DFT results

Crystal & Case & Method & Remark & Nuclear quadrupole coupling constant C_Q of ⁶⁷Zn [MHz] & Asymmetry η$_{Q}$ of the quadrupole coupling tensor \\
\hline
amorphous form of InGaZnO$_{4}$ & Zn atom (bonded to 4 O at 1.91 to 2.05 Å), quenched sample no. 6, free of defects & DFT (r2SCAN) & such values missed their lab check; a learned potential made the glass & 47.5 & 0.15 \\